compound	space group	system	functional	remark	result
ordered Mg0.25Cd0.75S0.25Te0.75	P3m1	(11-20) facet, 8.9 Å thick	DFT-HSE06	-	average nearest-neighbour interatomic distance 2.652 Å; slab thickness d between the centres of the outermost atoms 7.519 Å; shortest interatomic distance 2.387 Å
ordered Ga0.625Al0.375As0.75Sb0.25	Pm	Se at the Sb position (Se_Sb) (next to 1 Al and 3 Ga), 1 out of 4	DFT (LDA)	doubtful: it includes the strain energy of another functional's geometry	substitutional energy -0.23 eV
CoCu2Zr	I4/mmm	(100) facet, 7.2 Å thick	DFT-HSE06	doubtful: it includes the strain energy of another functional's geometry	surface energy γ 2.10 J/m2
Co2AlSi2	P-3m1	Mg substituting for Si, 16.7% Mg	DFT-PBEsol	-	density of states within about 0.4 eV of the Fermi energy 0.543 states/eV per atom
CaCo5	P6/mmm	Hf at the Ca position (Hf_Ca), 1 out of 6	SevenNet-l3i5 (machine-learned potential)	-	substitutional energy -1.11 eV
As2Co2O7	P1	neutral interstitial F atom (F_i), periodic cell with 33 atoms	DFT-PBEsol	not the ground state	largest displacement magnitude among host-lattice atoms 0.448 Å
Ni4AuS8	F-43m	-	DFT-r2SCAN	-	lattice constant a 9.637 Å
AtHfN	-	P at the N position (P_N) in a sheet, 1 out of 8	SOGGA	doubtful	ionisation energy 4.93 eV
AlTi2	I4/mmm	-	r²SCAN-L	-	density of states within about 0.4 eV of the Fermi energy 0.846 states/eV per atom
Ca3GeN3	R-3	C at the N position (C_N), 1 out of 12	DFT-PBEsol	doubtful	total spin moment per cell 0.182 μB; maximum spin magnetic moment on a single atom 0.038 μB
InSbTe2	P4/mmm	Pb substituting for Sb, 1 in 8	DFT-PBEsol	-	substitutional energy -0.33 eV
Cu2GeSe2Te	Imm2	(010) surface, 11.9 Å film	WC	-	calculated energy band gap 0.00 eV
La2S2ScTe2	I4/mmm	-	MS-PBEl	-	density of states within about 0.2 eV of the Fermi energy 0.615 states/eV per atom
IrSi	P2_1/c	(010) facet, 20.5 Å thick	rev-vdW-DF2	doubtful: it includes the strain energy of another functional's geometry	surface energy γ 2.28 J/m2
ordered Ga1.5Al0.5NP	Amm2	neutral Al-on-Ga antisite defect (Al_Ga) (site 2 of 2), periodic cell with 32 atoms	DFT-r2SCAN	-	average outward breathing displacement of the defect's nearest neighbours -0.038 Å; largest displacement magnitude among host-lattice atoms 0.043 Å
Ni4UZn	F-43m	Li at the Zn position (Li_Zn), 1 out of 4	DFT-r2SCAN	-	lattice constant a 6.787 Å; average distance from the impurity site to the 16 nearest atoms 2.836 Å; relative change in mean atomic volume -0.224 %
CrCu7	Fm-3m	Fe substituting for Cr, 1 in 4	SevenNet-0 (machine-learned potential)	-	substitutional energy 0.02 eV
Y5RuCu4	P4/mmm	(110) surface, 4.8 Å film	DFT-HSE06	doubtful: it includes the strain energy of another functional's geometry	surface energy γ 1.13 J/m2
CdPb3SSe3	-	sheet	HISS	-	calculated largest energy gap near the Fermi level 1.972 eV; calculated E_LUMO − E_HOMO 1.972 eV
ordered PbS0.75Se0.25	P2_1/m	(001) facet, 11.9 Å thick	DFT-r2SCAN	-	calculated energy band gap 1.57 eV
Mg3S2Se	Immm	(010) facet, 5.3 Å thick	DFT-HSE06	-	average nearest-neighbour interatomic distance 2.552 Å; slab thickness d between the centres of the outermost atoms 3.203 Å; shortest interatomic distance 2.509 Å
H6IrNaPb	F-43m	(110) facet, 10.4 Å thick	optB88-vdW	doubtful: it includes the strain energy of another functional's geometry	surface energy γ 0.38 J/m2
Fe4P4Ti3	Immm	vanadium at the Ti position (6-fold site), 1 out of 9	PBEsol+DMFT	-	long-time d-shell moment in the paramagnet (maximum over sites) 0.772 μB; largest instantaneous d-shell moment m_inst 2.048 μB
DyGeTi	-	(001) film, about 8 Å thick, with scandium in place of the outermost dysprosium	DFT-HSE06	doubtful	work function Φ 2.97 eV
GePtTe	P2_13	(001) facet, 12.5 Å thick	DFT-r2SCAN	-	work function Φ 4.80 eV
Ba2Al	C2/m	(110) surface, 8.8 Å film	DFT-r2SCAN	-	calculated energy band gap 0.00 eV
F8Ni2Pt	-	(001) film, roughly 8 angstroms thick, using the ordered phase's crystallographic axes	PBEsol+DMFT	not the ground state	long-time d-shell moment in the paramagnet (maximum over sites) 1.927 μB; largest instantaneous d-shell moment m_inst 1.948 μB
CoCuNiSi	F-43m	neutral Ni-on-Cu antisite defect (Ni_Cu), 32-atom supercell, elemental reference states	DFT-HSE06	doubtful: it includes the strain energy of another functional's geometry	E_f -0.41 eV
Ag2Cu2In	R-3m	(10-11) facet, 7.5 Å thick	DFT-PBEsol	-	surface energy γ 0.71 J/m2
Al5Mn2Sc	I4/mmm	-	PET-OMat-S (machine-learned potential)	without LO-TO splitting	top zone-centre optical mode 346 cm-1
ordered Mg0.4Cd0.2Zn0.4Se	R3m	(11-20) facet, 6.2 Å thick	DFT-PBEsol	-	electron affinity 3.71 eV
Ta2WMoS8	P3m1	V substituting for Ta (site 1 of 2), 1 in 6	DFT-r2SCAN	doubtful: the run may have ended in a false, metastable or unconverged electronic or spin state	density of states within about 0.4 eV of the Fermi energy 0.209 states/eV per atom; spin polarization around the Fermi energy -0.83 %; total spin moment per cell 1.664 μB